Computed values

According to r2SCAN, regular Al–O bond near the interface between amorphous InGa3Zn2O8 and amorphous Al2O3 on top of it (1.9 Å into the amorphous Al2O3 from interface 1, total charge 0, reaction: Al-O + H2 → Al-H + H-O) (remark: one path at one site in one model; the bonds that change differ from those named; the end is hardly a minimum; only H's modes are counted, with one too many at the saddle; not checked against measurements) has a zero-point correction to the forward barrier (with hydrogen) of -0.067 eV, a zero-point correction to the forward barrier (with deuterium) of -0.047 eV, a zero-point correction to the reverse barrier (with hydrogen) of -0.039 eV, a zero-point correction to the reverse barrier (with deuterium) of -0.028 eV, a zero-point correction to the reaction energy (with hydrogen) of -0.028 eV and a zero-point correction to the reaction energy (with deuterium) of -0.020 eV.